Simulation summary

When a C atom (bonded to 3 H and N; one of 6 alike) of intact adsorbed ZrCp(NMe2)3 on adsorbate-free Rh(111) (θ = 1.01 nm⁻²) is calculated with PBEsol ΔSCF on r²SCAN+rVV10 geometries (remark: not checked against measurements), the C 1s binding energy plus the adsorbate-free surface's work function, minus the 1s binding energy of C bonded to 3 H and N in gas-phase ZrCp(NMe2)3 is -0.21 eV.